formula & symmetry & system & functional & remark & result & experimental value \\
\hline
Hf4Ta4Ti7Mn & P-43m & on the lattice of Hf4Ta4MnRu7 & GGA-PBEsol & - & average DOS within approximately ±0.4 eV of the Fermi level 1.497 states/eV per atom & - \\
NbCo6Si5 & Cmmm & at 6 GPa & HSE06 & - & average DOS within approximately ±0.4 eV of the Fermi level 0.298 states/eV per atom & - \\
trigonal TaPt$_3$Se$_6$Te$_2$ & P3m1 & - & HSE06+D3(BJ) & - & average DOS within approximately ±0.4 eV of the Fermi level 0.290 states/eV per atom & - \\
Cu3SbTe4 & Fmm2 & I-4 order & r²SCAN & - & average DOS within approximately ±0.4 eV of the Fermi level 0.357 states/eV per atom & - \\
monoclinic zirconium titanium germanide Zr$_2$Ti$_3$Ge$_4$ & P2$_1$/c & +2.4% equibiaxial strain in (001) & OFR2 & - & average DOS within approximately ±0.4 eV of the Fermi level 0.627 states/eV per atom & - \\
monoclinic C$_6$H$_{10}$Te$_6$ & C2 & at 6 gigapascals & LDA & - & average DOS within approximately ±0.4 eV of the Fermi level 0.161 states/eV per atom & - \\
trigonal zirconium titanium vanadium nitride ZrTiVN$_3$ & P3m1 & - & WC & - & average DOS within approximately ±0.4 eV of the Fermi level 0.569 states/eV per atom & - \\
trigonal iridium germanide IrGe$_4$ & P3$_1$21 & -4.5% equibiaxial strain in (0001) & vdW-DF-cx & - & average DOS within approximately ±0.4 eV of the Fermi level 0.248 states/eV per atom & - \\
orthorhombic MnCoNi$_2$ intermetallic & Pmmm & -1.5% equibiaxial strain in (001) & GGA-PBEsol & - & average DOS within approximately ±0.4 eV of the Fermi level 1.282 states/eV per atom; largest local spin magnetic moment μ$_{spin}$ 2.761 Bohr magnetons; elastic strain energy 6.624 meV atom⁻¹; direction-averaged in-plane stress σ$_{ip}$ (positive for tension) -6.687 GPa & - \\
monoclinic NbFe$_2$Au$_8$ intermetallic & C2/m & - & r²SCAN & - & average DOS within approximately ±0.4 eV of the Fermi level 0.514 states/eV per atom; degree of spin polarisation around E$_F$ -21.93 %; largest local spin magnetic moment μ$_{spin}$ 3.282 Bohr magnetons & - \\
RhSn2 & Cmce & +1% biaxial strain in the (010) plane & HSE12 & - & average DOS within approximately ±0.4 eV of the Fermi level 0.271 states/eV per atom; elastic strain energy 2.608 meV atom⁻¹; direction-averaged in-plane stress σ$_{ip}$ (positive for tension) 2.118 GPa & - \\
monoclinic V$_4$Pd$_4$AgAu$_3$ intermetallic & C2 & -0.5% equibiaxial strain in (001) & GGA-PBEsol & doubtful & average DOS within approximately ±0.4 eV of the Fermi level 0.791 states/eV per atom; largest local spin magnetic moment μ$_{spin}$ 0.631 Bohr magnetons; elastic strain energy 0.610 meV atom⁻¹; direction-averaged in-plane stress σ$_{ip}$ (positive for tension) -1.247 GPa & - \\
TiNiSi-type MnCoSi & - & +2% strain along [010], no Poisson relaxation & TM & - & average DOS within approximately ±0.4 eV of the Fermi level 0.471 states/eV per atom; degree of spin polarisation around E$_F$ -28.73 %; largest local spin magnetic moment μ$_{spin}$ 3.161 Bohr magnetons & unstrained MnCoSi (TiNiSi type, Pnma): ordered moment 3 μB (for Mn, approximate) \\
orthorhombic Y$_4$SnPTe$_2$ & Imma & C2/m configuration, 46% heteroatomic pairs & HSEsol & - & average DOS within approximately ±0.4 eV of the Fermi level 0.269 states/eV per atom & - \\
HfTiSe4 & Cm & - & BEEF-vdW & - & average DOS within approximately ±0.4 eV of the Fermi level 0.254 states/eV per atom & - \\
monoclinic titanium niobium sulfide TiNbS$_4$ & C2/m & - & LDA & - & average DOS within approximately ±0.4 eV of the Fermi level 0.364 states/eV per atom & - \\
monoclinic Mg$_3$InHf$_4$Co$_6$ intermetallic & Pm & - & HSE06 & doubtful: the average over energy may be far from the value at the Fermi level itself, and can even change the other way & average DOS within approximately ±0.4 eV of the Fermi level 0.585 states/eV per atom & - \\
LaSc3Co4Ge2Si2 & I4mm & -2% biaxial strain in the (001) plane & LDA & - & average DOS within approximately ±0.4 eV of the Fermi level 0.690 states/eV per atom & - \\
orthorhombic Ba$_2$TiO$_3$H & Immm & - & r²SCAN & - & average DOS within approximately ±0.4 eV of the Fermi level 0.320 states/eV per atom; arithmetic mean of the Voigt and Reuss shear moduli 46.41 GPa; Young's modulus (Voigt–Reuss–Hill average) 119.7 GPa; Poisson's ratio (Hill) 0.289; longitudinal wave speed c$_L$ in a polycrystal 5.207 km s⁻¹; isotropic aggregate V$_S$ 2.835 km s⁻¹ & - \\
orthorhombic Ti$_5$CrMn$_6$ intermetallic & Immm & at 10 gigapascals & GGA-PBEsol & - & average DOS within approximately ±0.4 eV of the Fermi level 0.873 states/eV per atom & - \\
InSbSeTe2 & R-3m & R-3m order with 0% unlike pairs & rev-vdW-DF2 & doubtful & average DOS within approximately ±0.4 eV of the Fermi level 0.363 states/eV per atom & - \\
monoclinic HfTi$_7$B$_4$N$_4$ & Cm & at the lattice parameters of HfSn$_7$B$_4$N$_4$ & r²SCAN & doubtful: a control may not isolate what it is meant to, or may not be quite as described & average DOS within approximately ±0.4 eV of the Fermi level 0.439 states/eV per atom & - \\
orthorhombic CrAg$_5$ intermetallic & Cmmm & parallel (FM) spin order & r²SCAN & - & average DOS within approximately ±0.4 eV of the Fermi level 0.282 states/eV per atom; degree of spin polarisation around E$_F$ -1.29 %; largest local spin magnetic moment μ$_{spin}$ 4.004 Bohr magnetons & - \\
monoclinic HfZrTi$_4$Mo$_2$C$_6$ & Pm & - & r²SCAN & - & average DOS within approximately ±0.4 eV of the Fermi level 0.464 states/eV per atom; degree of spin polarisation around E$_F$ -3.82 %; largest local spin magnetic moment μ$_{spin}$ 0.495 Bohr magnetons & - \\